Computed values

N12 predicts that rhombohedral Bi₂SSe₂ in R3̄m (remark: doubtful: it includes the strain energy of another functional's geometry) has a formation energy from the elements of -0.36 eV per atom.
r²SCAN+SOC gives Sr4N2BrI in R-3m a formation energy from the elements of -1.46 eV per atom.
PET-OMat-S+D3(BJ) (machine-learned potential) predicts that monoclinic Ba₂TlInSb₂ in Cm has a shear modulus (VRH average) of 15.54 GPa, an E_Hill of 39.65 GPa, an ω_max(Γ) of the simulation cell of 139.6 cm^-1, a mixing enthalpy with respect to P63mc BaTlSb and P63mc BaInSb of 4.993 meV atom⁻¹, a polycrystalline Poisson's ratio ν (Hill average) of 0.276 and an aggregate compressional wave velocity VP of 2.857 km/s.
DFT (r2SCAN) predicts that Ruddlesden-Popper strontium orthotitanate in I4/mmm ((110) plane strained biaxially by +1.5%, remaining dimensions unchanged) has a minimum optical phonon frequency ω_min at the Γ point (imaginary modes negative) of 104.2 cm^-1.
DFT-PBEsol gives cubic In₄Sb₃Bi in P4̄3m ((001) biaxial strain, ε = +1.5%) (remark: without LO-TO splitting) a maximum zone-center phonon frequency (no LO-TO splitting) of 165 cm^-1.
hybrid DFT (HSE06) predicts that cubic HfRhIrSn in F4̄3m has a minimum optical phonon frequency ω_min at the Γ point (imaginary modes negative) of 37.45 cm^-1.
DFT (LDA) predicts that Ga4Al3P4As3 in R3m has a calculated band-gap energy of 1.11 eV.
DFT (r2SCAN) gives ScPt2Zn3 in P6/mmm (+1% biaxial strain in the (0001) plane) a volume of 16.3 Å³ per atom.
rVV10 gives monoclinic HgTeSeS in C2/m a bulk elastic modulus of 33 GPa.
B3PW91 gives hexagonal CsY₂TlSe₄ in P6̄m2 a calculated direct gap Eg,dir of 3.594 eV.
r²SCAN+SOC gives rhombohedral SnGeSeTe in R3m (at 1.5 GPa) a volume of 26.9 Å³ per atom.
PBEsol+D3(BJ) gives CsCdP in P63/mmc a calculated direct gap Eg,dir of 0.486 eV.
MACE-MPA-0 (machine-learned potential) predicts that Ti2TaAl3 in P2/m has a volume of 16.2 Å³ per atom.
DFT-PBEsol predicts that tetragonal ZrTiNbN₃ in I4mm (remark: doubtful: it relaxed to a cell whose proportions differ from the given one's by over 8%) has an electronic DOS in a window of about ±0.4 eV centered on the Fermi energy of 0.438 states/eV per atom.
DFT (r2SCAN) gives orthorhombic YZrCu₂ in Amm2 (in the unit cell of YZrPd₂) a ⟨dNN⟩ of 2.748 angstrom and an avg. NN distance at the Cu site (9 neighbors) of 2.863 angstrom.
EAM (force field) predicts that WPtAg in P4/nmm has a bulk elastic modulus of 122 GPa.
DFT-PBEsol gives tetragonal TiRu₂Pt₂Al₃ in P4mm a calculated band-gap energy of 0.00 eV.
DFT-PBEsol gives monoclinic Cs₂AuInH₆ in Cm a bulk elastic modulus of 8 GPa.
r²SCAN+D4 gives rhombohedral BaSrSe₂O₆ in R3̄ (remark: without LO-TO splitting) a maximum zone-center phonon frequency (no LO-TO splitting) of 797 cm^-1.
DFT (r2SCAN) predicts that tetragonal TiNbN₂ in I4₁/amd has a formation energy from the elements of -1.54 eV per atom.
DFT (r2SCAN) predicts that tetragonal SrAgSCl in P4/nmm has a unit-cell parameter a of 4.441 angstrom, a c of 9.356 angstrom, a D_calc of 4.734 g/cm^3, a ⟨dNN⟩ of 2.797 angstrom, a minimum first-shell distance around S of 2.701 angstrom and a longest S–X distance (X = first-shell neighbor) of 2.701 angstrom.
MACE-MPA-0 (machine-learned potential) gives orthorhombic Cu₃Zn in Pmm2 a volume of 12.5 Å³ per atom.
vdW-DF-C09 gives orthorhombic AgCuIn₂Bi₂ in F222 a minimum optical phonon frequency ω_min at the Γ point (imaginary modes negative) of 43.17 cm^-1.
r²SCAN+rVV10 predicts that orthorhombic WMo₃Te₈ in Imm2 ((010) biaxial strain, ε = -1.5%) has a unit-cell parameter a of 3.489 angstrom, a cell parameter along the b axis of 28.59 angstrom, a c of 6.043 angstrom, a D_calc of 8.223 g/cm^3, a ⟨dNN⟩ of 2.711 angstrom and a minimum first-shell distance around Mo of 2.711 angstrom.
hybrid DFT (HSE06) gives trigonal MgHg₃Se₃Te in P3m1 a calculated band-gap energy of 0.00 eV.
MS1 predicts that tetragonal Sc₂O₂BrI in P4mm (remark: doubtful: it includes the strain energy of another functional's geometry) has a formation energy from the elements of -2.77 eV per atom.
rev-vdW-DF2 predicts that K2NiF4-type dicalcium silicate (shear strain of +4.5% between the [001] and [100] directions) (remark: without LO-TO splitting) has a maximum zone-center phonon frequency (no LO-TO splitting) of 736 cm^-1.
MS-B86bl predicts that L12 PtPd₃ ((001) biaxial strain, ε = -3%) (remark: doubtful) has a mean magnitude of the group velocity on the Fermi surface of 2.731 10⁵ m/s.
r²SCAN+D3(BJ)-ATM+SOC predicts that tetragonal YAg₂Zn₂ in I4/mmm ((110) biaxial strain, ε = -1.2%) has a calculated band-gap energy of 0.00 eV.
DFT-PBEsol gives tetragonal HfPtPd₂ in P4/mmm a formation energy from the elements of -0.97 eV per atom.
DFT-PBEsol gives tetragonal Zn₂SnTe₄ in I4̄ (remark: without LO-TO splitting) a maximum zone-center phonon frequency (no LO-TO splitting) of 195 cm^-1.
optPBE-vdW predicts that hexagonal CaAuAs in P6̄m2 (uniaxial [11̄00] strain of +1.5%) (remark: without LO-TO splitting) has a maximum zone-center phonon frequency (no LO-TO splitting) of 171 cm^-1.